First-principles data

Compound; Space group; System; Theory; Remark; Result
Nb5Ir4Rh (101) surface; P4/mmm, No. 123; 5.6 Å slab; HSE; doubtful: it includes the strain energy of another functional's geometry; specific surface energy 2.93 J/m²
ordered Cs0.75Rb0.25Br; Cmmm, No. 65; selenium substitutional on bromine (next to 5 Cs and 1 Rb), substitution level 1/16; HSEsol; -; "calculated maximum gap around the Fermi energy 2.535 eV; calculated highest occupied to lowest unoccupied eigenvalue gap 1.538 eV; net magnetic moment of the simulation cell (spin only) 1 μB; highest spin moment of any atom 0.858 μB"
Cu3Au-type MnPt3 (311) surface; -; 5.8 Å slab; HSE; -; calculated band gap Eg 0.00 eV
calcium iridate; Cmcm, No. 63; -; HSE; doubtful; "mean density of states in a window of roughly ±0.2 eV centred on EF 0.143 states/eV per atom; highest spin moment of any atom 0.548 μB"
YZn2Ge2 (001) surface; Cmcm, No. 63; 7.9 Å slab; GGA-PBEsol; -; mean density of states in a window of roughly ±0.2 eV centred on EF 0.518 states/eV per atom
Fe2Pt2PdNi; Cm, No. 8; -; HSE; -; total magnetic moment per atom 1.51 μ_B/atom
La2O (110) surface; P4/mmm, No. 123; 7.7 Å slab; r2SCAN+SOC; -; work function Φ 2.46 eV
Sc3Hf2ZrIr6; Cmmm; -; PET-OMat-S (machine-learned potential); -; "shear sound speed (polycrystalline) 2.202 km/s; θD^el 283.6 K"
Pt5Pd; P4/mmm, No. 123; iron substitutional on palladium, substitution level 1/4; r²SCAN; -; "lattice parameter along the a axis 2.774 Å; cell parameter along the c axis 11.81 Å; mean dopant–neighbour distance over the 12 closest atoms 2.745 Å; change in average atomic volume -0.508 %"
Ta4In (100) surface; C2/m, No. 12; 20.3 Å slab; r2SCAN+SOC; -; work function Φ 4.27 eV
WAlO4; P21/c; (010) surface, 9.0 Å film; r²SCAN; -; specific surface energy 1.16 J/m²
Pd6SiSb2 (10-10) surface; P-62m, No. 189; 6.0 Å slab; r²SCAN; -; "nearest-neighbor distance averaged over all atoms 2.532 Å; vertical distance between the film's topmost and bottommost nuclei 4.136 Å; minimum atomic pair distance r_min 2.430 Å"
Ba4N2FBr; R-3m, No. 166; oxygen substitutional on nitrogen, substitution level 1/8; GGA-PBEsol; doubtful; "net magnetic moment of the simulation cell (spin only) 0.316 μB; highest spin moment of any atom 0.009 μB"
ordered RuCl2.5I0.5; Amm2, No. 38; neutral chlorine-site vacancy (site 1 of 3), 32-atom supercell; LDA; -; mean density of states in a window of roughly ±0.4 eV centred on EF 0.786 states/eV per atom
Ba2Au5As3; P-4m2, No. 115; -; HSEsol; -; mean density of states in a window of roughly ±0.4 eV centred on EF 0.263 states/eV per atom
ScSbTe3 (010) surface; Pnma, No. 62; 6.3 Å slab; WC; -; electron affinity χ 4.63 eV